Calculated properties

[LAK on r²SCAN geometries] non-crystalline InGaZnO₄ formed by cooling at 270 kelvin per picosecond, O atom (bonded to 1 In, 1 Ga and 2 Zn; to 2 In and 2 Zn without the defect; 3.78 Å from the defect) at an O vacancy holding one H (charge -1; as H on metal; the missing O was bonded to 1 In, 1 Ga and 2 Zn; nearest metals Zn at 1.7 Å, Zn at 1.8 Å, Ga at 1.8 Å, In at 2.6 Å and Zn at 3.3 Å) (remark: such values missed their lab check; a learned potential made the glass; it may ionize in a larger cell; metals trap two of the electrons, and in HSE06 such forms are almost never as stable as charge +1): ¹⁷O quadrupole coupling constant (C_Q) = 2.31 MHz